According to r2SCAN on HSE06 geometries, the vacancy–Ca complex (V_Al–Ca_Al) in alpha-Al2O3 [R-3c, #167] (charge -3, spin 1/2, about C1 symmetry, nucleus: Al with 6 O at 1.82 to 1.97 Å, 3.86 Å from the atom with the most spin) (remark: the sign means little, as η is near 1) has a ²⁷Al nuclear quadrupole coupling constant (NQCC) of -2.34 MHz.
According to LAK with a full core hole on r2SCAN geometries, an O atom (neighbours In at 2.01 Å (which has 5 O), In at 2.08 Å (6 O); 3.85 Å from the defect) at an O vacancy (charge +2; the missing O was bonded to 2 In and 1 Ga; nearest metals Ga at 1.3 Å, In at 2.4 Å, In at 2.5 Å, Zn at 2.9 Å and In at 3.3 Å) in amorphous indium gallium zinc oxide with an atomic ratio of In:Ga:Zn = 10:1:1 (1 eV broadening, energy scale calibrated to ZnO's measured peak) (remark: such values missed their lab check; a learned potential made the glass; includes a lasting rearrangement of the glass) has a rising-edge energy at 0.25 Mb in the O K-edge absorption spectrum of 530.07 eV, an O K-edge XAS intensity-weighted average energy (IWAE, 528–548 eV) of 538.15 eV, an O K-edge XANES peak energy (peak 1 of 5) of 532.8 eV, an absorption peak position E_peak at the O K edge (peak 2 of 5) of 534.8 eV, a position of the 3rd of 5 oxygen K-edge X-ray absorption peaks of 537.6 eV and an oxygen K-edge absorption peak energy (4th of 5 peaks) of 541.4 eV.
At the harmonic transition-state theory on optB88-vdW//rev-vdW-DF2 level, the reaction C2H2* → CHC* + H* on Al-terminated Ni2Al3(10-11) (remark: the same calculation in rev-vdW-DF2 missed its lab check on barriers) shows a base-10 logarithm of the forward reaction rate constant in s⁻¹ at 200 °C of -2.4, a base-10 logarithm of the forward reaction rate constant in s⁻¹ at 300 °C of 0.4, a base-10 logarithm of the forward reaction rate constant in s⁻¹ at 400 °C of 2.3, a log₁₀(k_−1/s⁻¹), reverse step, per site with θ = 1 for each reacting adsorbate, T = 300 °C of 4.6 and a log10 of the reaction probability per incident gas molecule at 300 °C of 0.0.
At the G0W0@ωB97X-D3(BJ)//ωB97X-D3(BJ) level, gaseous RuBr(CO)3 (name: bromotricarbonylruthenium) (remark: not checked against measurements) shows a binding energy of occupied level 1 counted down from the HOMO, degenerate levels counted once of 9.0 eV, a binding energy of occupied level 2 counted down from the HOMO, degenerate levels counted once of 9.1 eV, a binding energy of occupied level 3 counted down from the HOMO, degenerate levels counted once of 9.9 eV, a binding energy of occupied level 4 counted down from the HOMO, degenerate levels counted once of 9.9 eV, a binding energy of occupied level 5 counted down from the HOMO, degenerate levels counted once of 10.3 eV and a binding energy of occupied level 6 counted down from the HOMO, degenerate levels counted once of 10.5 eV.
At the r2SCAN-D4/SMD//B3LYP-D4 level, aqueous F⁻-induced Si–Si bond cleavage in SiH3–SiH3, a cluster model for silicon (no further explicit waters, etchant at 1 mol/L, associative path) (remark: this method missed its lab check; rough, as its top isn't a saddle; with so few waters the barrier may be far off) shows an overall free-energy barrier ΔG‡ (25 °C, largest climb from the reactants or any earlier minimum) of 42.3 kJ/mol and a log10 of the per-bond transition state theory rate in s⁻¹ at 25 °C in 1 M etchant of 5.4.
According to HSE06 on r2SCAN geometries, positive (interstitial-type) Frank partial with an Be interstitial in Si [Fd-3m, #227] (Burgers vector 1/3⟨111⟩, line along ⟨110⟩, fault plane (111), core structure: 5/7 ring, with every atom fourfold, one defect per 15.4 Å of line) (remark: the same calculation in r2SCAN missed its lab check) has a binding energy to the dislocation (positive = attractive) at a Fermi level 0.19 eV above the VBM of 0.90 eV and a binding energy to the dislocation (positive = attractive) at a Fermi level 0.8 eV above the VBM of 1.46 eV.
At the rev-vdW-DF2//r2SCAN+rVV10 level, the reaction CCl4(g) → CCl3* + Cl* (dissociative adsorption) at the two atoms of one dimer (bare As and bare As) on clean GaAs(001)-c(4×4)β (the dimer is the middle one of its block, 1.28 nm² cell) (remark: not checked against measurements) shows a ΔE_ads before reaction (negative if bound) of -0.38 eV and a reaction energy relative to the separated reactants of -0.18 eV.
At the ωB97M-V/SMD//B3LYP-D4 level, the second intermediate in the aqueous cleavage of the Si-O bond of Si(OH)3-OSi(NH2)3 (a cluster model of silicon oxynitride) by water (3 further explicit waters, in pure water, associative path; at this point: adduct) shows a Wiberg bond index of the Si–O bond to the leaving group of 0.48, an intrinsic atomic orbital (IAO) charge on the Si center of 1.86 e and an intrinsic atomic orbital (IAO) charge of the departing oxygen of -1.00 e.
According to PBEsol on HSE06 geometries, the H–Al complex (H_i–Al_Zr) in ordered Hf0.5Zr0.5O2 [Pc, #7] (polar orthorhombic phase, Hf and Zr in alternate (001) planes, charge -1, spin 1/2, about C1 symmetry, nucleus: Hf with 7 O at 2.06 to 2.24 Å, 3.45 Å from the atom with the most spin) (remark: this charge is never the stable one) has a Voronoi atomic spin population ρ of 0.021 electrons.
According to harmonic transition-state theory on RPBE//rev-vdW-DF2, Si2Cl6* → SiCl2SiCl3* + Cl* on Si-terminated NbSi2(10-12) with 7.8 Cl nm⁻² preadsorbed (1.53 nm² cell) (remark: the surface itself rearranges; counts from the reactant's rearranged layer; only an estimate, as no saddle converged; may be too fast, as any rise to the separated fragments isn't counted) has a log10 γ (reaction probability per gas-phase collision with the surface, no blocking by the layer, 300 °C) of -40.7.
According to LDA on r2SCAN+rVV10 geometries, a t-ZrO2 (101) slab in vacuum (P42/nmc, 6 cation layers) (indexed on a 3.6 × 3.6 × 5.2 Å cell, with 2 H2O taken up on each face, doped with 2 Gd for Zr and 1 O vacancy per 45 Å² cell, dopants in the outermost cation layer) (remark: not checked against measurements) has a ΔE_sol (host + bixbyite Gd2O3 → doped host + monoclinic ZrO2) of -0.867 eV per Gd.
At the r2SCAN meta-GGA level, Cl bound to the V vacancy in NV [P-6m2, #187] (Cl next to 6 N and 3 V, including the vacancy's formation, Cl taken from Cl2 gas, removed V referred to the pure element) (remark: not checked against measurements) shows a solution energy E_sol excluding zero-point energy of 9.64 eV and a solution energy E_sol including zero-point energy of 9.67 eV.
At the HSE06 hybrid DFT level, Se-site Bi in 2H-MoSe2 [P6_3/mmc, #194] (remark: not checked against measurements) shows a highest stable defect charge state of 0.00 e and a lowest stable net charge of -1 e.
According to DFT (PBEsol), the band of the Si-O stretch of OH bonded to Si and Zr (one mode per cell) at the reacting site before the step Zr-O-H* + HfCl4 → Zr-O-HfCl3* + HCl (earlier: ZrCl4 binds at O-H and loses Cl as HCl, then H2O replaces the grafted group's Cl with OH, releasing HCl (three times)) on α-cristobalite SiO2(101) with 4.9 single silanols per nm² (1.6 nm² cell) (remark: such values missed their lab check in r2SCAN+rVV10) has a ν̃_harm of 831 cm⁻¹.
At the r2SCAN ΔSCF on r2SCAN+rVV10 geometries level, an O atom (bonded to H and Si, and to Rh of the surface) of intact adsorbed SiMe3(OH) on clean (111) surface of rhodium (coverage 1.01 per nm²) (remark: not checked against measurements) shows a core-level O 1s binding-energy shift (relative to O bonded to H and Si in gaseous SiMe3(OH), after adding the adsorbate-free surface's work function) of -0.67 eV, an initial-state part of the O 1s shift (relative to O bonded to H and Si in gaseous SiMe3(OH), after adding the adsorbate-free surface's work function) of 2.28 eV and a final-state (screening) part of the O 1s shift (relative to O bonded to H and Si in gaseous SiMe3(OH), after adding the adsorbate-free surface's work function) of -2.95 eV.
At the HSE06 on r2SCAN geometries level, an O atom (bonded to 1 Ga and 3 Zn; 3.59 Å from the defect) at an O vacancy (charge +2; the missing O was bonded to 3 In and 1 Zn; nearest metals In at 2.1 Å, In at 2.4 Å, In at 2.7 Å, Zn at 2.8 Å and Zn at 3.4 Å) in amorphous In-Ga-Zn oxide (In:Ga:Zn = 2:1:3) (remark: such values missed their lab check; a learned potential made the glass; includes a lasting rearrangement of the glass) shows a ¹⁷O C_Q of -2.76 MHz.